| Formula | Symmetry | Functional | Result |
|---|---|---|---|
| FePd3 | P63/mmc | r²SCAN + spin-orbit coupling | anisotropy constant K 0.15 MJ/m³; magnetocrystalline anisotropy (MCA) 0.055 meV per magnetic atom; anisotropy field B$_{a}$ 0.44 T; magnetic hardness parameter √(K/(μ₀M_s²)) 0.50; upper bound on (BH)_max 150 kJ/m³ |
| VCoIrZn | F$\bar{4}$3m | r²SCAN + spin-orbit coupling | anisotropy constant K -0.42 MJ/m³; magnetocrystalline anisotropy (MCA) -0.14 meV per magnetic atom |
| V$_{2}$PtN | P6$_{3}$/mmc | r²SCAN + spin-orbit coupling | anisotropy constant K 1.37 MJ/m³; magnetocrystalline anisotropy (MCA) 0.20 meV per magnetic atom |
| Pd$_{5}$Pt$_{3}$ | I$\bar{4}$m2 | r²SCAN + spin-orbit coupling | anisotropy constant K 1.04 MJ/m³; magnetocrystalline anisotropy (MCA) 0.097 meV per magnetic atom; anisotropy field B$_{a}$ 7.8 T; magnetic hardness parameter √(K/(μ₀M_s²)) 3.43; upper bound on (BH)_max 22 kJ/m³ |
| CrNiPd2 | P4/mmm | r²SCAN + spin-orbit coupling | anisotropy constant K 0.0098 MJ/m³; magnetocrystalline anisotropy (MCA) 0.0017 meV per magnetic atom |
| CaLaCo | Cmcm | r²SCAN + spin-orbit coupling | anisotropy constant K 0.010 MJ/m³; magnetocrystalline anisotropy (MCA) 0.0060 meV per magnetic atom |
| V$_{2}$Ru$_{3}$Ge | Cmmm | r²SCAN + spin-orbit coupling | anisotropy constant K 0.070 MJ/m³; magnetocrystalline anisotropy (MCA) 0.017 meV per magnetic atom |
| Au$_{2}$MnAl | P4/mmm | r²SCAN + spin-orbit coupling | anisotropy constant K 0.85 MJ/m³; magnetocrystalline anisotropy (MCA) 0.34 meV per magnetic atom |
| Y$_{2}$CoNi$_{3}$As$_{4}$ | P$\bar{4}$m2 | r²SCAN + spin-orbit coupling | anisotropy constant K 0.094 MJ/m³; magnetocrystalline anisotropy (MCA) 0.093 meV per magnetic atom |
| NiPd$_{5}$ | P4/mmm | r²SCAN + spin-orbit coupling | anisotropy constant K -0.70 MJ/m³; magnetocrystalline anisotropy (MCA) -0.37 meV per magnetic atom |
| Sc$_{6}$Fe$_{2}$Te | Immm | r²SCAN + spin-orbit coupling | anisotropy constant K 0.022 MJ/m³; magnetocrystalline anisotropy (MCA) 0.013 meV per magnetic atom |
| Sc3Fe7Co2 | R-3m | r²SCAN + spin-orbit coupling | anisotropy constant K -0.22 MJ/m³; magnetocrystalline anisotropy (MCA) -0.026 meV per magnetic atom |
| VFeIrPt | Pmmm | r²SCAN + spin-orbit coupling | anisotropy constant K 3.55 MJ/m³; magnetocrystalline anisotropy (MCA) 0.61 meV per magnetic atom; anisotropy field B$_{a}$ 25 T; magnetic hardness parameter √(K/(μ₀M_s²)) 5.82; upper bound on (BH)_max 26 kJ/m³ |
| Co$_{2}$NiInC | P4/mmm | r²SCAN + spin-orbit coupling | anisotropy constant K -0.78 MJ/m³; magnetocrystalline anisotropy (MCA) -0.14 meV per magnetic atom |
| TaFeGa | P$\bar{6}$2m | r²SCAN + spin-orbit coupling | anisotropy constant K -1.06 MJ/m³; magnetocrystalline anisotropy (MCA) -0.28 meV per magnetic atom |
| YZr$_{3}$Co$_{8}$ | R3m | r²SCAN + spin-orbit coupling | anisotropy constant K 0.045 MJ/m³; magnetocrystalline anisotropy (MCA) 0.0060 meV per magnetic atom |